Computed values

- gaseous BBr3(SMe2)⁻, doublet, in loosely held pieces, anion of: tribromo(dimethyl sulfide)boron: ωB97X-D3(BJ) shortest B-Br distance 2.017 Å, B-S distance 1.872 Å
- gaseous BBr3(thf), name: tribromo(tetrahydrofuran)boron: ωB97X-D3(BJ) shortest B-Br distance (center to ligand) 1.978 Å, longest B-Br distance (center to ligand) 2.002 Å, B-O distance 1.560 Å, Br-B-Br angle 112 degrees, smallest Br-B-O angle 106 degrees, largest Br-B-O angle 107 degrees